HSE06 gives the point defect Hf(Y) in In6YCa (P4/mmm) (1/4 substitution) an electronic DOS in a window of about ±0.4 eV centered on the Fermi energy of 0.397 states/eV per atom.
MS-PBEl predicts that the neutral point defect V(Sr) in Fe2Sr2LiN3 (C2/c) (32-atom supercell) has an electronic DOS in a window of about ±0.4 eV centered on the Fermi energy of 0.151 states/eV per atom, a spin polarization near the Fermi level of 0.70 %, a total spin moment per cell of 0.337 μB and a max. atomic spin moment ms of 2.158 μB.